Formula; Case; Functional; Remark; Result
c-boron monophosphide; Znᵢ center; DFT (r2SCAN); -; "Bader charge of the Zn atom (defect charge +2) 0.88 e; Bader charge of the Zn atom (defect charge +1) 0.80 e"
ZrSi2-type Ge₂Lu; J ∥ [001] on (010), single crystal, Fuchs-Sondheimer-type diffuse surfaces with p = 0; r²SCAN + a Boltzmann size-effect model; "not checked against measurements; its bulk resistivity comes from a calculation that missed its lab check"; "thin-film resistivity at 295 K (5 nm thick) 22.0 μΩ cm; thin-film resistivity at 295 K (10 nm thick) 19.1 μΩ cm; thin-film resistivity at 295 K (20 nm thick) 17.7 μΩ cm"
reaction NH* + O* → OH* + N* on Ni/Si-terminated NiSi(010) (axes b < a < c); -; harmonic transition-state theory on RPBE//rev-vdW-DF2; -; "log10 of the forward rate constant in s⁻¹ (200 °C, per site at unit coverages) -3.2; log10 of the forward rate constant in s⁻¹ (300 °C, per site at unit coverages) -0.4; log10 of the forward rate constant in s⁻¹ (400 °C, per site at unit coverages) 1.6; log10 of the backward rate constant in s⁻¹ (300 °C, per site at unit coverages) 4.2"
gas-phase dissociative ionization e⁻ + RuMeF2 → RuMeF⁺ + F + 2 e⁻; -; CCSD(T)//ωB97X-D3(BJ); not checked against measurements; thermochemical threshold energy at 0 K 13.22 eV
P21/c HfO₂ with 6.25% of the cations replaced by Ba and 6.25% by Mo; fully relaxed, single Hf₂₈Ba₂Mo₂O₆₄ SQS; DFT (r2SCAN); -; "mean static permittivity (at fixed strain) 23.2; lowest principal static permittivity (at fixed strain) 18.1; middle principal static permittivity (at fixed strain) 23.9; highest principal static permittivity (at fixed strain) 27.6"
interstitial F in amorphous In-Ga-Zn oxide (In:Ga:Zn = 1:1:2); at a site where it rests at charge -1 as a fluoride ion, with F bonded to Zn at 2.05 Å, Zn at 2.36 Å, In at 2.53 Å, Fermi level at the conduction band minimum, against ½F2; DD-PBE0; "a learned potential made the glass; not checked against measurements; one site in one model"; formation energy (charge -1) -3.50 eV
surface reaction H₂O(ads) + Cl(ads) → HCl(ads) + OH(ads) on Rh(111) bearing 6.0 preadsorbed Cl per nm²; simulation cell of 1.01 nm² in the surface plane; harmonic transition-state theory on RPBE//rev-vdW-DF2; the barrier may be too high, as the path starts above the reactants' lowest state; "log10 of the forward rate constant in s⁻¹ (200 °C, per site at unit coverages) 0.5; log10 of the forward rate constant in s⁻¹ (300 °C, per site at unit coverages) 2.7; log10 of the forward rate constant in s⁻¹ (400 °C, per site at unit coverages) 4.3; log10 of the backward rate constant in s⁻¹ (300 °C, per site at unit coverages) 13.1"
SiCl4 adsorbed on Si(100)-(2×1), with one NH2 and one H on each dimer, and every NH2 on the same side of the row; coverage 0.85 per nm², intact; r²SCAN+rVV10; not checked against measurements; adsorption energy (negative if bound) -0.41 eV